compound	system	method	remark	energy of reactive adsorption from the gas phase, negative for exothermic adsorption [eV]
H2O2/Si0.5Ge0.5(100) adsorption system, clean p(2×2) substrate with buckled dimers	coverage 0.82 per nm², reacted: split into OH (on Ge and Si) and OH (on Si), 1 O-O bond opened	HSE06-D3//r²SCAN+rVV10	the same calculation in r2SCAN+rVV10 missed its lab check; one random arrangement of the alloy; other products may be lower	-6.02
NF3 adsorbate on Si–CH3-functionalized α-cristobalite SiO2(101) (Si–CH3: 4.9 nm⁻²)	coverage 0.61 per nm², reacted: split into CH3NF2 (with CH3 from the surface, unbound) and F (on Si), 1 F-N bond opened	rev-vdW-DF2//r²SCAN+rVV10	not checked against measurements; other products may be lower	-3.28
ZnEt2 adsorbed on bare Cu2O(111)	coverage 0.81 per nm², reacted: split into ZnC2H5 (on Cu and O) and C2H5O (with O from the surface, unbound), 1 Zn-C bond opened	rev-vdW-DF2//r²SCAN+rVV10	not checked against measurements; other products may be lower	-2.24
SiH2(NEt2)2 adsorbed on bare Ir(111)	coverage 0.63 per nm², reacted: split into SiC8H20N2 (on Ir) and 2 × H (on Ir), 2 Si-H bonds opened	vdW-DF2	the same calculation in r2SCAN+rVV10 missed its lab check; other products may be lower	-2.25
SiMe3Cl adsorbed on bare rutile SnO2(110)	coverage 0.78 per nm², reacted: split into SiC3H9 (on O) and Cl (on Sn), 1 Si-Cl bond opened	ωB97M-V//r²SCAN+rVV10	not checked against measurements; depends on the slab's thickness; other products may be lower	-2.88
H2Se on clean Si(100)-p(2×2) with buckled dimers	coverage 0.85 per nm², reacted: split into SeH (on Si) and H (on Si), 1 Se-H bond opened	rev-vdW-DF2//r²SCAN+rVV10	the same calculation in r2SCAN+rVV10 missed its lab check	-2.28
GaMe3 adsorbed on bare rutile TiO2(110)	coverage 0.87 per nm², reacted: split into GaC2H6 (on O) and CH3 (on O), 1 Ga-C bond opened	HSE06-D3//r²SCAN+rVV10	not checked against measurements; electrons probably enter the slab's conduction band, so it's sensitive to the cell and method; depends on the slab's thickness; other products may be lower	-1.06
SiH2Cl2 adsorbed on the clean Cu(100) surface	coverage 0.99 per nm², reacted: split into SiH2Cl (on Cu) and Cl (on Cu), 1 Si-Cl bond opened	rev-vdW-DF2	the same calculation in r2SCAN+rVV10 missed its lab check; other products may be lower	-1.27
SF4 on a distorted clean cubic TaN(100) surface	coverage 0.65 per nm², reacted: split into S (on Ta) and 4 × F (on Ta), 4 S-F bonds opened	r²SCAN+rVV10	this method missed its lab check; the thin slab distorts; the surface is metastable, as it has a lower form	-13.49
GeH4 on clean Ge(100)-p(2×2) with buckled dimers	coverage 0.78 per nm², reacted: split into GeH3 (on Ge) and H (on Ge), 1 Ge-H bond opened	r²SCAN+rVV10	this method missed its lab check; other products may be lower	-1.38
hexafluoroacetylacetone (enol) adsorbed on AlN(0001), with NH2 on three in four of the top Al atoms and NH3 on the rest	coverage 1.00 per nm², reacted: split into C5HO2F6 (unbound) and H (on N), 1 O-H bond opened	ωB97M-V//r²SCAN+rVV10	not checked against measurements; the slab has an unscreened polarization field; other products may be lower	-1.35
SiCl4 on amorphous HfO2 with 6.7 OH/nm²	coverage 0.84 per nm², reacted: split into SiCl3 (on O) and Cl (on Hf), 1 Si-Cl bond opened	ωB97M-V//r²SCAN+rVV10	not checked against measurements; one small patch, and a learned potential made the glass; other products may be lower	-2.13
AlHMe2 adsorbed on TiN(111), with a full layer of NH in the places of the next N	coverage 1.08 per nm², reacted: split into AlC2H6 (on N) and H (on N), 1 Al-H bond opened	rev-vdW-DF2	not checked against measurements; an idealized termination; counts from the monomer, though the vapour can be largely dimers; other products may be lower	-1.38
atomic N adsorbed on hydroxylated wurtzite ZnO(10-10), with 3.0 terminal OH, 3.0 bridging OH and 3.0 H2O per nm²	coverage 0.75 per nm², reacted: NO (with O from the surface, on Zn)	rev-vdW-DF2//r²SCAN+rVV10	not checked against measurements; other products may be lower	-1.66
hexafluoroacetylacetone (enol) adsorbed on bare bixbyite Y2O3(111)	coverage 0.52 per nm², reacted: split into C5HO2F6 (on Y) and H (on O), 1 O-H bond opened	RPBE-D3//r²SCAN+rVV10	not checked against measurements; other products may be lower	-3.22
SiMe3(NMe2) adsorbed on bare α-MoO3(010)	coverage 0.77 per nm², reacted: split into SiC4H12N (on O) and CH3O (with O from the surface, unbound), 1 Si-C bond opened	rev-vdW-DF2//r²SCAN+rVV10	not checked against measurements; other products may be lower	-0.78
Si2H6 adsorbed on the clean W(110) surface	coverage 0.88 per nm², reacted: split into 2 × SiH3 (on W), 1 Si-Si bond opened	vdW-DF2	the same calculation in r2SCAN+rVV10 missed its lab check; other products may be lower	-2.88
SiMe3Cl adsorbed on hydroxylated β-Ga2O3(010), with 5.8 terminal OH and 5.8 bridging OH per nm²	coverage 0.73 per nm², reacted: split into SiC3H9 (on O) and Cl (on Ga), 1 Si-Cl bond opened	rev-vdW-DF2//r²SCAN+rVV10	not checked against measurements; other products may be lower	-1.51
HF adsorbed on bare β-Si3N4(10-10)	coverage 0.76 per nm², reacted: split into F (on Si) and H (on N), 1 F-H bond opened	r²SCAN+rVV10	not checked against measurements; other products may be lower	-4.78
SiCl4 adsorbed on bare Ru(0001)	coverage 0.99 per nm², reacted: split into SiCl3 (on Ru) and Cl (on Ru), 1 Si-Cl bond opened	rev-vdW-DF2	the same calculation in r2SCAN+rVV10 missed its lab check; other products may be lower	-3.04
AlCl3 adsorbed on bare tetragonal W2N(001), of the β-Mo2N type	coverage 0.68 per nm², reacted: split into AlCl2 (on W) and Cl (on W), 1 Al-Cl bond opened	rev-vdW-DF2	the same calculation in r2SCAN+rVV10 missed its lab check; counts from the monomer, though the vapour can be largely dimers; the surface is metastable, as it has a lower form; other products may be lower	-3.57
MoO2Cl2 adsorbed on the clean GaN(10-10) surface	coverage 1.01 per nm², reacted: split into MoO2Cl (on Ga and N) and Cl (on Ga), 1 Mo-Cl bond opened	r²SCAN+rVV10	not checked against measurements; other products may be lower	-3.60
CH3COOH* on bare NiAl(110)	coverage 1.08 per nm², reacted: split into C2H3O (on Al and Ni) and OH (on Al and Ni), 1 C-O bond opened	r²SCAN+rVV10	this method missed its lab check; other products may be lower	-1.25
SiH2Cl2 adsorbed on fluorinated bixbyite In2O3(111), with 3.4 bridging F per nm²	coverage 0.56 per nm², reacted: split into SiH2Cl (on O) and Cl (on In), 1 Si-Cl bond opened	RPBE-D3//r²SCAN+rVV10	not checked against measurements; other products may be lower	-1.30
Me3Al on the unpassivated Nb(110) surface	coverage 0.81 per nm², reacted: split into AlC2H6 (on Nb) and CH3 (on Nb), 1 Al-C bond opened	r²SCAN+rVV10	this method missed its lab check; counts from the monomer, though the vapour can be largely dimers; other products may be lower	-2.68
BuSH adsorbed on bare RuAl(110)	coverage 1.00 per nm², reacted: split into C4H9S (on Ru) and H (on Ru), 1 S-H bond opened	r²SCAN+rVV10	this method missed its lab check; other products may be lower	-3.36
atomic F adsorbed on hydroxylated α-Al2O3(0001), with 15.3 bridging OH per nm²	coverage 0.73 per nm², reacted: HF (with H from the surface, unbound)	HSE06-D3//r²SCAN+rVV10	not checked against measurements; other products may be lower	-1.58
SiCl4 adsorbed on the clean Ta(110) surface	coverage 0.81 per nm², reacted: split into SiCl (on Ta) and 3 × Cl (on Ta), 3 Si-Cl bonds opened	rev-vdW-DF2	the same calculation in r2SCAN+rVV10 missed its lab check; other products may be lower	-6.53
Mo(C6H6)2 adsorbed on the Mo(110)(2×1)-O surface with O in threefold hollows at 1/2 ML	coverage 0.89 per nm², reacted: split into MoC6H6 (on Mo and O) and C6H6 (unbound), 6 Mo-C bonds opened	vdW-DF2	not checked against measurements; other products may be lower	-2.68
XeF2 adsorbed on 4H-SiC(0001), with one H on each top Si atom	coverage 1.02 per nm², reacted: split into Xe (unbound), HF (with H from the surface, unbound) and F (on Si), 2 Xe-F bonds opened	HSE06-D3//r²SCAN+rVV10	not checked against measurements; other products may be lower	-6.11
trimethylgallium, Ga(CH3)3, on bare Pd(111)	coverage 0.95 per nm², reacted: split into GaCH3 (on Pd) and 2 × CH3 (on Pd), 2 Ga-C bonds opened	r²SCAN+rVV10	this method missed its lab check	-2.97
HCl adsorbed on bare tetragonal SrTiO3(001) with SrO termination	coverage 0.83 per nm², reacted: split into Cl (on Sr) and H (on O), 1 Cl-H bond opened	ωB97M-V//r²SCAN+rVV10	not checked against measurements; the real surface's reconstruction is left out; other products may be lower	-2.72